Within DFT-r2SCAN, Mg4Pd2Sn5 (P2/m) is found to have a Pd 4d electron count per atom (filled states) of 9.6, an occupied Pd 4d band centre relative to E_F of -3.45 eV, a Sn 5s electron count per atom (filled states) of 1.7, an occupied Sn 5s band centre relative to E_F of -7.13 eV, a Sn 5p electron count per atom (filled states) of 3.0 and an occupied Sn 5p band centre relative to E_F of -3.15 eV.
ZrCs2Te3 (#63) was studied in r²SCAN+rVV10, where its Cs 5p electron count per atom (filled states) equals 6.0, its mean energy of the filled cesium 5p states measured from the valence band edge equals -8.76 eV, its Zr 4d electron count per atom (filled states) equals 2.8, its Te 5s electron count per atom (filled states) equals 1.8, its mean energy of the filled tellurium 5s states measured from the valence band edge equals -10.32 eV and its Te 5p electron count per atom (filled states) equals 4.8.